Calculated properties

- BNaS<sub>2</sub> [P2<sub>1</sub>/c, monoclinic]: GGA-PBEsol lowest optical phonon at the zone centre (negative if imaginary) 14.55 cm⁻¹
- AgCu<sub>2</sub>Ga [F-43m, cubic]: GGA-PBEsol lowest optical phonon at the zone centre (negative if imaginary) 130.1 cm⁻¹
- MoS<sub>4</sub>W, two-dimensional structure, +3.2% uniaxial strain along a shortest lattice vector: PET-OMat-S+D3(BJ) (machine-learned potential) lowest optical phonon at the zone centre (negative if imaginary) 144.3 cm⁻¹
- HfZr [P-6m2, hexagonal], -1% biaxial strain in the (0001) plane: SevenNet-l3i5 (machine-learned potential) lowest optical phonon at the zone centre (negative if imaginary) 60.86 cm⁻¹